First-principles data

We ran DFT-HSE06 on the (001) surface of Rh2MoO6 (P42/mnm) (4.5 Å film) (remark: doubtful: it includes the strain energy of another functional's geometry) and found that its surface energy is 1.93 J/m².
We ran DFT-PBEsol on a (010)-oriented surface of chromium cobalt phosphide (CrCoP) (Pnma, no. 62) (d_slab = 7.0 Å) and found that its surface energy is 2.68 J/m².
When the (11-20) surface of Ti3Ru4Zn (R-3m) (10.7 Å film) is calculated with DFT-r2SCAN, the surface energy is 2.51 J/m².
When a (110)-oriented surface of Pd-Au-Bi compound Pd₂AuBi (Fm-3m, no. 225) (d_slab = 4.6 Å) is calculated with DFT-PBEsol, the surface energy is 0.93 J/m².
When a (100)-oriented surface of Sc-Pd-Cu compound ScPd₂Cu (I4/mmm, no. 139) (d_slab = 8.0 Å) is calculated with HSEsol (remark: doubtful: it includes the strain energy of another functional's geometry), the surface energy is 1.80 J/m².
When the (11-20) surface of Ti2Ni3Si4 (P-3m1) (7.6 Å film) is calculated with DFT-r2SCAN, the surface energy is 1.85 J/m².
We ran DFT-r2SCAN on a (11-20)-oriented surface of NaGeBiTe₃ (P3m1, no. 156) (d_slab = 8.6 Å) and found that its surface energy is 0.26 J/m².
When a (100)-oriented surface of CsTaSBr₄ (C2, no. 5) (d_slab = 5.6 Å) is calculated with DFT-PBEsol, the surface energy is 0.02 J/m².